Calculated properties

orthorhombic Nb$_{5}$Ni (Cmmm), uniaxially strained by +2% along [001]
functional: r²SCAN
maximum distance from Nb to its first-shell neighbors: 3.365 Å
mean ε$_{trans}$: -0.679 %

orthorhombic NbMoTe$_{4}$ (Amm2), uniaxially strained by +0.8% along [100]
functional: r2SCAN+rVV10
maximum distance from Nb to its first-shell neighbors: 2.796 Å
mean ε$_{trans}$: -0.268 %

orthorhombic Nb$_{3}$WMo$_{3}$ (Fmm2)
functional: r²SCAN
maximum distance from Nb to its first-shell neighbors: 3.330 Å

orthorhombic NbRu$_{4}$Al$_{3}$ (Cmmm), (100) in-plane biaxial strain of -1.6%
functional: r²SCAN
maximum distance from Nb to its first-shell neighbors: 3.051 Å
lattice strain Δd/d$_{0}$ of the (100) planes: 1.176 %

monoclinic NbWGe$_{2}$Si$_{2}$ (C2/m), (001) in-plane biaxial strain of +0.8%
functional: r²SCAN
maximum distance from Nb to its first-shell neighbors: 2.742 Å
lattice strain Δd/d$_{0}$ of the (001) planes: -0.475 %

orthorhombic Nb$_{2}$Co$_{2}$GeSi (Pmc2$_{1}$), P = 12 GPa
functional: r²SCAN
maximum distance from Nb to its first-shell neighbors: 2.891 Å
volumetric strain: -4.672 %

orthorhombic perovskite KNbO$_{3}$, P = 7.5 GPa
functional: HSE
maximum distance from Nb to its first-shell neighbors: 2.088 Å
volumetric strain: -5.158 %

monoclinic Al$_{2}$TaNbO$_{8}$ (Cm), (100) in-plane biaxial strain of -3%
functional: r²SCAN
maximum distance from Nb to its first-shell neighbors: 2.243 Å
lattice strain Δd/d$_{0}$ of the (100) planes: 2.886 %

Sc2TaNbO8 (Pnc2), -1.2% biaxial strain in the (001) plane
functional: r²SCAN
maximum distance from Nb to its first-shell neighbors: 2.141 Å
lattice strain Δd/d$_{0}$ of the (001) planes: 1.035 %

monoclinic Nb$_{2}$InO$_{6}$ (C2/m), P = 16 GPa
functional: r²SCAN
maximum distance from Nb to its first-shell neighbors: 2.180 Å
volumetric strain: -12.91 %

orthorhombic Nb$_{12}$InAl$_{3}$ (Pmmm), uniaxially strained by -0.75% along [010]
functional: r²SCAN
maximum distance from Nb to its first-shell neighbors: 3.268 Å
mean ε$_{trans}$: 0.251 %

monoclinic Nb$_{4}$Co$_{3}$Ni$_{3}$Cu$_{2}$ (Pm), (001) in-plane biaxial strain of -0.8%
functional: r²SCAN
maximum distance from Nb to its first-shell neighbors: 2.960 Å
lattice strain Δd/d$_{0}$ of the (001) planes: 0.651 %

foordite SnNb$_{2}$O$_{6}$, (001) in-plane biaxial strain of +3%
functional: r²SCAN
maximum distance from Nb to its first-shell neighbors: 2.214 Å
lattice strain Δd/d$_{0}$ of the (001) planes: -2.085 %

monoclinic FeNbO$_{4}$ (P2/c), (001) in-plane biaxial strain of +2%
functional: r²SCAN
maximum distance from Nb to its first-shell neighbors: 2.207 Å
lattice strain Δd/d$_{0}$ of the (001) planes: -1.698 %

monoclinic AlNbO$_{4}$ (C2/m), uniaxially strained by -0.75% along [010]
functional: HSE
maximum distance from Nb to its first-shell neighbors: 2.309 Å
mean ε$_{trans}$: 0.204 %

orthorhombic ZrTaNb$_{6}$ (Amm2)
functional: r²SCAN
maximum distance from Nb to its first-shell neighbors: 3.572 Å

monoclinic NbSn$_{2}$S$_{6}$ (C2/m), uniaxially strained by -3% along [001]
functional: r2SCAN+D3(BJ)
maximum distance from Nb to its first-shell neighbors: 2.498 Å
mean ε$_{trans}$: 1.129 %

weberite-type Gd$_{3}$NbO$_{7}$ (C222$_{1}$)
functional: GGA-PBEsol
maximum distance from Nb to its first-shell neighbors: 2.035 Å

triclinic Ta$_{3}$NbO$_{6}$ (P$\bar{1}$), uniaxially strained by +1.2% along [100]
functional: r²SCAN
maximum distance from Nb to its first-shell neighbors: 2.296 Å
mean ε$_{trans}$: -0.284 %

orthorhombic Nb$_{3}$B$_{4}$ (Immm), (010) in-plane biaxial strain of +2.4%
functional: r²SCAN
maximum distance from Nb to its first-shell neighbors: 2.651 Å
lattice strain Δd/d$_{0}$ of the (010) planes: -1.464 %

CrB-type NbB, uniaxially strained by +1% along [100]
functional: r²SCAN
maximum distance from Nb to its first-shell neighbors: 2.588 Å
mean ε$_{trans}$: -0.227 %

orthorhombic Nb$_{6}$Cr$_{2}$Sn (Imm2)
functional: r²SCAN
maximum distance from Nb to its first-shell neighbors: 3.503 Å

orthorhombic NbCu$_{3}$Al (Cmcm), uniaxially strained by -1.5% along [001]
functional: r²SCAN
maximum distance from Nb to its first-shell neighbors: 3.319 Å
mean ε$_{trans}$: 0.667 %

orthorhombic NbRuIrCu (Pmmm), (001) in-plane biaxial strain of -1.2%
functional: r²SCAN
maximum distance from Nb to its first-shell neighbors: 2.805 Å
lattice strain Δd/d$_{0}$ of the (001) planes: 1.321 %

N-Nb$_{2}$O$_{5}$, (100) in-plane biaxial strain of +3%
functional: HSE
remark: doubtful: the result may have an error that comes from the set-up or the analysis
maximum distance from Nb to its first-shell neighbors: 2.370 Å

orthorhombic Nb$_{3}$GaN (Cmcm), (001) in-plane biaxial strain of -0.8%
functional: r²SCAN
maximum distance from Nb to its first-shell neighbors: 2.195 Å
lattice strain Δd/d$_{0}$ of the (001) planes: 0.610 %

Nb2Mo3Se10 (Cm), -1.2% biaxial strain in the (001) plane
functional: r2SCAN+D3(BJ)
maximum distance from Nb to its first-shell neighbors: 2.616 Å
lattice strain Δd/d$_{0}$ of the (001) planes: 0.397 %

monoclinic Nb$_{2}$MoTe$_{6}$ (C2/m), (100) in-plane biaxial strain of -1%
functional: r2SCAN+D3(BJ)
maximum distance from Nb to its first-shell neighbors: 3.225 Å
lattice strain Δd/d$_{0}$ of the (100) planes: 0.655 %

triclinic TaNb$_{3}$P$_{8}$ (P1)
functional: r²SCAN
maximum distance from Nb to its first-shell neighbors: 3.294 Å

monoclinic TiHf$_{2}$NbO$_{8}$ (Cm), uniaxially strained by -1.2% along [001]
functional: r²SCAN
maximum distance from Nb to its first-shell neighbors: 2.046 Å
mean ε$_{trans}$: 0.453 %

NbS3-I (P-1)
functional: HSE06+D3
maximum distance from Nb to its first-shell neighbors: 2.648 Å

orthorhombic NbPd$_{2}$ (Immm)
functional: r²SCAN
maximum distance from Nb to its first-shell neighbors: 2.831 Å